| Formula | Space group | System | Functional | Remark | Result |
|---|---|---|---|---|---|
| CaNi₄Sn₂ | I4/mcm | - | rev-vdW-DF2 | - | density of electronic states g(E) within roughly 0.4 eV on either side of the Fermi level 0.675 states/eV per atom |
| Sc3PtGa5 | P-62m | - | r²SCAN | - | density of electronic states g(E) within roughly 0.4 eV on either side of the Fermi level 0.241 states/eV per atom |
| ScMoB₂ | Amm2 | neutral Sc-on-Mo antisite defect, supercell size: 28 atoms | HSE12+SOC | - | density of electronic states g(E) within roughly 0.4 eV on either side of the Fermi level 0.217 states/eV per atom |
| C15 TaV₂ | - | Mg-on-Ta substitution, 1 out of 8 | r²SCAN+SOC | - | density of electronic states g(E) within roughly 0.4 eV on either side of the Fermi level 1.094 states/eV per atom |
| MnPt₃Ni₈ | P2/m | neutral Pt vacancy (next to 12 Ni), supercell size: 24 atoms | r²SCAN | - | density of electronic states g(E) within roughly 0.4 eV on either side of the Fermi level 0.935 states/eV per atom; degree of spin polarisation around EF -61.07 %; net spin magnetization integrated over the cell 21.54 Bohr magnetons; highest spin moment of any atom 3.824 Bohr magnetons |
| Y8BTe4Se3 | R-3m | - | vdW-DF3-opt2 | - | density of electronic states g(E) within roughly 0.4 eV on either side of the Fermi level 0.372 states/eV per atom |
| ZrRu₆P₄ | P6̄m2 | neutral Ru vacancy (4-fold site), supercell size: 33 atoms | HSE06 | - | density of electronic states g(E) within roughly 0.4 eV on either side of the Fermi level 0.307 states/eV per atom |
| CeNiZn | P-62m | neutral Ni vacancy (9-fold site), 27-atom cell | PBEsol | - | density of electronic states g(E) within roughly 0.4 eV on either side of the Fermi level 2.452 states/eV per atom |
| Cu3SbTe4 | I-42m | Zn substituting for Cu (site 2 of 2), 1 in 12 | PBEsol | - | density of electronic states g(E) within roughly 0.4 eV on either side of the Fermi level 0.391 states/eV per atom |
| NiSbAs | Pmn21 | - | SOGGA | - | density of electronic states g(E) within roughly 0.4 eV on either side of the Fermi level 0.416 states/eV per atom |
| Hf2TiC3 | P-3m1 | neutral Hf vacancy (site 2 of 2), 48-atom cell | BEEF-vdW | - | density of electronic states g(E) within roughly 0.4 eV on either side of the Fermi level 0.262 states/eV per atom |
| Ti3Al7 | P-1 | In substituting for Al (site 3 of 4), 1 in 21 | r²SCAN+SOC | - | density of electronic states g(E) within roughly 0.4 eV on either side of the Fermi level 0.441 states/eV per atom |
| Ba₂Ag₄BiAs₃ | P4̄m2 | - | r²SCAN+SOC | doubtful | density of electronic states g(E) within roughly 0.4 eV on either side of the Fermi level 0.267 states/eV per atom |
| Ca₃Ru₄Ge₄ | I4̄3m | - | r²SCAN | - | density of electronic states g(E) within roughly 0.4 eV on either side of the Fermi level 0.489 states/eV per atom |
| NiSn₂ | Fm3̄m | neutral Sn vacancy, supercell size: 24 atoms | r²SCAN | doubtful | density of electronic states g(E) within roughly 0.4 eV on either side of the Fermi level 0.411 states/eV per atom |
| RuSn | Cmmm | - | HSE06 | - | density of electronic states g(E) within roughly 0.4 eV on either side of the Fermi level 0.451 states/eV per atom; degree of spin polarisation around EF -41.29 %; highest spin moment of any atom 0.749 Bohr magnetons |
| TiNb2Mo5 | I4/mmm | Cr substituting for Mo (next to 2 Mo, 4 Nb and 2 Ti), 20% Cr | PBEsol | - | density of electronic states g(E) within roughly 0.4 eV on either side of the Fermi level 0.882 states/eV per atom |
| Pd₄GeSe₈ | I4̄m2 | - | vdW-DF-C09 | - | density of electronic states g(E) within roughly 0.4 eV on either side of the Fermi level 0.534 states/eV per atom |
| Cr3B2 | P4/mbm | neutral H interstitial, 30-atom cell | HSE06 | - | density of electronic states g(E) within roughly 0.4 eV on either side of the Fermi level 0.475 states/eV per atom |
| Ba2ScP2 | C2/c | As substituting for P, 1 in 12 | r²SCAN | - | density of electronic states g(E) within roughly 0.4 eV on either side of the Fermi level 0.596 states/eV per atom |
| Cu2FeGeSe4 | Fmm2 | Zn substituting for Cu, 1 in 8 | PBEsol | - | density of electronic states g(E) within roughly 0.4 eV on either side of the Fermi level 0.405 states/eV per atom; net spin magnetization integrated over the cell 0.000 Bohr magnetons; highest spin moment of any atom 2.941 Bohr magnetons |
| CaCuAs | P6̄m2 | neutral Ca vacancy, supercell size: 24 atoms | LDA | - | density of electronic states g(E) within roughly 0.4 eV on either side of the Fermi level 0.284 states/eV per atom |
| Ta₂Si | Pnma | Ti-on-Ta substitution (10-fold site), 1 out of 16 | HSE06 | - | density of electronic states g(E) within roughly 0.4 eV on either side of the Fermi level 0.268 states/eV per atom |
| ordered Ge₁.₅Si₅.₅C | P1 | P-on-C substitution (next to 4 Si), 1 out of 4 | HSE06 | doubtful: the cell isn't fully relaxed | density of electronic states g(E) within roughly 0.4 eV on either side of the Fermi level 0.100 states/eV per atom |
| Mg₂Zn₃Al | R3̄m | Hg-on-Zn substitution, 1 out of 12 | r²SCAN | - | density of electronic states g(E) within roughly 0.4 eV on either side of the Fermi level 0.307 states/eV per atom |
| Zr6CN5 | C2/m | - | LDA | - | density of electronic states g(E) within roughly 0.4 eV on either side of the Fermi level 0.291 states/eV per atom |
| Ti₂WRu₆Al₃ | P3̄m1 | - | TPSS | - | density of electronic states g(E) within roughly 0.4 eV on either side of the Fermi level 0.512 states/eV per atom |
| Ti2WTa2C5 | R3m | - | v2-sregTM | - | density of electronic states g(E) within roughly 0.4 eV on either side of the Fermi level 0.307 states/eV per atom |
| WMo₂VTe₈ | Pmm2 | - | rVV10 | - | density of electronic states g(E) within roughly 0.4 eV on either side of the Fermi level 0.404 states/eV per atom; degree of spin polarisation around EF -11.86 %; highest spin moment of any atom 0.758 Bohr magnetons |
| PdF3 | P321 | Au substituting for Pd (site 1 of 2), 1 in 9 | HSE06 | doubtful: the cell isn't fully relaxed | density of electronic states g(E) within roughly 0.4 eV on either side of the Fermi level 0.153 states/eV per atom |
| Co11Pd3Ni2 | Pm | - | BEEF-vdW | - | density of electronic states g(E) within roughly 0.4 eV on either side of the Fermi level 0.992 states/eV per atom; degree of spin polarisation around EF -70.23 %; highest spin moment of any atom 1.850 Bohr magnetons |
| HfTaV2Ge2 | P4mm | neutral Hf vacancy, 24-atom cell | r²SCAN+SOC | - | density of electronic states g(E) within roughly 0.4 eV on either side of the Fermi level 0.500 states/eV per atom |